First-principles data

Compound; System; Theory; Remark; Result
rutile GeO2:Ta (P42/mnm) with Ta_Ge on 2.08% of Ge sites, 7.5×10²⁰ cm⁻³; periodically doped with neutral impurities, r2SCAN cell parameters from before doping, excluding SOC; DFT (r2SCAN); "not checked against measurements; dopant states pin the Fermi level, so the carrier count is an estimate"; scattering potential of the dopant for conduction electrons (product of cell volume and r.m.s. matrix element, wave vector change 0.62 Å⁻¹, 1.07 eV from the band edge) 16 eV Å³
heavily vanadium-doped β-Ga2O3 (C2/m) with dopants occupying 8.33% of the gallium sites (3.2×10²¹ atoms/cm³); dopants: neutral and periodic, site neighbors: 6 O, lattice: undoped r2SCAN, SOC: off; LAK on r²SCAN geometries; not checked against measurements; scattering potential of the dopant for conduction electrons (product of cell volume and r.m.s. matrix element, wave vector change 0.87 Å⁻¹, 1.74 eV from the band edge) 26 eV Å³
heavily doped CdTe (F-43m) with 6.25% substitution of Te by I ([I] = 9.0×10²⁰ cm⁻³); neutral dopant repeated periodically, cell clamped at the dopant-free r2SCAN+rVV10 lattice, SO coupling ignored; TASK on r²SCAN geometries; not checked against measurements; scattering potential of the dopant for conduction electrons (product of cell volume and r.m.s. matrix element, wave vector change 0.96 Å⁻¹, 1.06 eV from the band edge) 10 eV Å³
heavily doped InAs (F-43m) with 3.12% substitution of As by Cl ([Cl] = 5.6×10²⁰ cm⁻³); periodic array of neutral dopants, at the undoped r2SCAN+rVV10 lattice, site symmetry mm2, no spin-orbit coupling; LAK on r²SCAN geometries; "not checked against measurements; the host is distorted throughout the cell"; scattering potential of the dopant for conduction electrons (product of cell volume and r.m.s. matrix element, wave vector change 0.90 Å⁻¹, 1.27 eV from the band edge) 94 eV Å³